r2SCAN+rVV10 run on initially clean m-ZrO2(001) after O → 2 Cl exchange at 0.9 O/nm² (rearranged structure), 1.07 nm² cell finished: surface-modification-induced change in vacuum level relative to the electrostatic potential at the slab center = 0.31 eV